Task: estimate the r²SCAN result for an O atom (bonded to 3 Ga; 2.76 Å from the defect) at an O vacancy (charge 0; the missing O was bonded to 4 Ga; nearest metals Ga at 1.5 Å, Ga at 2.0 Å, Ga at 2.3 Å, Ga at 2.4 Å and Ga at 3.3 Å) in amorphous In-Ga oxide (In:Ga = 1:5) (remark: such values missed their lab check; a learned potential made the glass; the sign means little, as η is near 1).
Answer: quadrupole coupling C_Q of ¹⁷O 4.49 MHz and field-gradient asymmetry η 0.98

Q: What does r²SCAN give for an O atom (bonded to 2 Ga and 1 Zn; 2.89 Å from the defect) at an O vacancy (charge +2; the missing O was bonded to 3 Ga; nearest metals Ga at 2.1 Å, Ga at 2.1 Å, Ga at 2.6 Å, Ga at 2.8 Å and Zn at 2.9 Å) in a-Ga-Zn-O (cation ratio Ga:Zn = 2:1) (remark: such values missed their lab check; a learned potential made the glass)?
A: The quadrupole coupling C_Q of ¹⁷O is 5.83 MHz and the field-gradient asymmetry η is 0.32.

Task: estimate the r²SCAN with semicore states result for an O atom (bonded to 2 In and 2 Zn at 2.04 to 2.16 Å) in amorphous 2:1:3 indium-gallium-zinc oxide (defect-free, melt-quenched sample 5) (remark: such values missed their lab check; a learned potential made the glass).
Answer: quadrupole coupling C_Q of ¹⁷O 3.41 MHz

Task: estimate the LAK on r²SCAN geometries result for an O atom (bonded to 2 Ga and 1 Zn; 2.67 Å from the defect) at an O vacancy holding one H (charge +1; as H on metal; the missing O was bonded to 3 Ga; nearest metals Ga at 1.6 Å, Ga at 1.9 Å, Ga at 2.3 Å, Ga at 3.2 Å and Ga at 3.6 Å) in amorphous Ga-Zn oxide (Ga:Zn = 5:1) (remark: such values missed their lab check; a learned potential made the glass; includes a lasting rearrangement of the glass).
Answer: quadrupole coupling C_Q of ¹⁷O 4.98 MHz

Q: What does r²SCAN give for an O atom (bonded to 1 In and 2 Ga; 3.02 Å from the defect) at interstitial H (charge +1; as a hydroxyl; nearest metals Ga at 2.5 Å, In at 2.6 Å, In at 2.8 Å, In at 3.1 Å and In at 3.3 Å) in amorphous 3:2:1 indium-gallium-zinc oxide (remark: such values missed their lab check; a learned potential made the glass)?
A: The quadrupole coupling C_Q of ¹⁷O is 5.15 MHz and the field-gradient asymmetry η is 0.50.

Task: estimate the r²SCAN result for an O atom (bonded to 1 Ga and 2 Zn; 3.62 Å from the defect) at an O vacancy holding one H (charge -1; as H on metal; the missing O was bonded to 1 Ga and 3 Zn; nearest metals Ga at 1.6 Å, Zn at 1.8 Å, Zn at 2.1 Å, Zn at 2.7 Å and Ga at 3.2 Å) in a-Ga-Zn-O (cation ratio Ga:Zn = 1:5) (remark: such values missed their lab check; a learned potential made the glass; metals trap two of the electrons, and in HSE06 such forms are almost never as stable as charge +1).
Answer: quadrupole coupling C_Q of ¹⁷O 3.89 MHz and field-gradient asymmetry η 0.81

Q: What does r²SCAN with semicore states give for an O atom (bonded to 2 Ga and 2 Zn at 1.90 to 2.09 Å) in a-Ga-Zn-O (cation ratio Ga:Zn = 1:2) (defect-free, melt-quenched sample 4) (remark: such values missed their lab check; a learned potential made the glass)?
A: The quadrupole coupling C_Q of ¹⁷O is 2.50 MHz.

Task: estimate the LAK on r²SCAN geometries result for an O atom (bonded to 1 In, 1 Ga and 2 Zn; 2.43 Å from the defect) at interstitial H (charge -1; as H on metal; nearest metals Ga at 1.7 Å, In at 1.9 Å, Zn at 2.8 Å, Zn at 2.9 Å and Zn at 3.2 Å) in amorphous 1:1:2 indium-gallium-zinc oxide (remark: such values missed their lab check; a learned potential made the glass; usually not the lowest form at this charge).
Answer: quadrupole coupling C_Q of ¹⁷O 2.51 MHz

Task: estimate the r²SCAN with semicore states result for an O atom (bonded to 2 In and 2 Zn at 1.92 to 2.18 Å) in amorphous In-Ga-Zn oxide (In:Ga:Zn = 5:1:3) (defect-free, quenched sample 5) (remark: such values missed their lab check; a learned potential made the glass).
Answer: quadrupole coupling C_Q of ¹⁷O -1.05 MHz

Task: estimate the r²SCAN with semicore states result for an O atom (bonded to 1 In, 1 Ga and 1 Zn at 1.84 to 2.07 Å) in amorphous In-Ga-Zn oxide (In:Ga:Zn = 2:3:1) (defect-free, quenched sample 4) (remark: such values missed their lab check; a learned potential made the glass).
Answer: quadrupole coupling C_Q of ¹⁷O 5.25 MHz

Task: estimate the HSE06 on r²SCAN geometries result for an O atom (bonded to 1 In, 2 Ga and 1 Zn; 3.59 Å from the defect) at interstitial H (charge -1; as H on metal; nearest metals Ga at 1.7 Å, Zn at 1.7 Å, Zn at 2.7 Å, Ga at 3.3 Å and Ga at 3.3 Å) in amorphous InGaZnO4 (remark: such values missed their lab check; a learned potential made the glass; usually not the lowest form at this charge; includes a lasting rearrangement of the glass).
Answer: quadrupole coupling C_Q of ¹⁷O 2.73 MHz

Q: What does HSE06 on r²SCAN geometries give for an O atom (bonded to 3 In and 1 Zn; 3.05 Å from the defect) at an O vacancy holding one H (charge -1; as H on metal; the missing O was bonded to 3 In; nearest metals In at 1.7 Å, In at 1.9 Å, In at 2.2 Å, In at 3.3 Å and In at 3.7 Å) in amorphous In-Zn oxide (In:Zn = 2:1) (remark: such values missed their lab check; a learned potential made the glass; it may ionize in a larger cell; metals trap two of the electrons, and in HSE06 such forms are almost never as stable as charge +1; the sign means little, as η is near 1)?
A: The quadrupole coupling C_Q of ¹⁷O is 1.07 MHz.

Task: estimate the HSE06 on r²SCAN geometries result for an O atom (bonded to 2 Ga and 1 Zn; 3.04 Å from the defect) at an O vacancy (charge 0; the missing O was bonded to 1 In, 2 Ga and 1 Zn; nearest metals Ga at 1.5 Å, Zn at 1.8 Å, In at 2.3 Å, Ga at 2.8 Å and Zn at 3.1 Å) in amorphous 1:4:1 indium-gallium-zinc oxide (remark: such values missed their lab check; a learned potential made the glass).
Answer: quadrupole coupling C_Q of ¹⁷O 5.52 MHz

Q: What does HSE06 on r²SCAN geometries give for an O atom (bonded to 2 Ga and 1 Zn; 2.47 Å from the defect) at an O vacancy holding two H (charge 0; as two H on metals; the missing O was bonded to 2 Ga and 1 Zn; nearest metals Ga at 1.8 Å, Ga at 1.9 Å, Zn at 2.4 Å, Zn at 2.6 Å and Ga at 3.4 Å) in a-Ga-Zn-O (cation ratio Ga:Zn = 1:1) (remark: such values missed their lab check; a learned potential made the glass; includes a lasting rearrangement of the glass)?
A: The quadrupole coupling C_Q of ¹⁷O is 4.41 MHz.

Q: What does r²SCAN with semicore states give for an O atom (bonded to 2 In and 1 Ga at 1.85 to 2.12 Å) in a-In-Ga-O (cation ratio In:Ga = 2:1) (defect-free, melt-quenched sample 5) (remark: such values missed their lab check; a learned potential made the glass)?
A: The quadrupole coupling C_Q of ¹⁷O is 5.56 MHz.